DFT results

Formula, Symmetry, Case, Functional, Volume [Å³ per atom]
SrRuTeO6, P312, -1.6% axial strain in the [0001] direction, r²SCAN, 14.0